DFT results

At the r²SCAN level, a sheet of Sc$_{3}$InSeTe$_{5}$ (remark: doubtful) shows an electron work function of 5.01 eV.
According to GGA-PBEsol, a sheet of vanadium disulfide has an electron work function of 5.51 eV.
At the GGA-PBEsol level, a sheet of TiSeTe (keeping the MoSeTe lattice) (remark: doubtful) shows an electron work function of 4.77 eV.
At the GGA-PBE level, a sheet of ordered Sn$_{0.5}$Ge$_{0.5}$STe$_{0.5}$Se$_{0.5}$ (in-plane uniaxial ε = +3%, ⊥ shortest lattice translation) shows an electron work function of 5.27 eV.
At the GGA-PBEsol level, a sheet of GeMoTe$_{3}$ (remark: not the ground state) shows an electron work function of 4.85 eV.
According to GGA-PBEsol, a sheet of CuBrCl has an electron work function of 6.13 eV.
At the GGA-PBEsol level, a sheet of molybdenum ditelluride (biaxial in-plane strain ε = -1.6%) shows an electron work function of 4.43 eV.
According to r²SCAN, a sheet of Ga$_{2}$Te$_{2}$S has an electron work function of 5.24 eV.